TaMoAs2S4 [P2/m] | DFT-r2SCAN | magnetic moment: 0.00 μB/atom
RhOF [Pna2₁] | DFT-r2SCAN | magnetic moment: 0.00 μB/atom
ZrCu₃As₂ [P3̄m1] | DFT-r2SCAN | magnetic moment: 0.00 μB/atom
NbIO₆ [R3̄] | r2SCAN+rVV10 | magnetic moment: 0.00 μB/atom